Simulation summary

Li2TaBiO6 (R3), +1.5% biaxial strain in the (0001) plane, other dimensions held / MS1 / calculated minimum direct energy gap: 1.862 eV